First-principles data

PBEsol+D3(BJ) predicts that Al2Ga2TeSeS2 (Cm) (remark: doubtful: it includes the strain energy of another functional's geometry) has an energy of mixing from Ga4TeSeS2 and Al4TeSeS2 in the Cm structure of -10.50 meV/atom.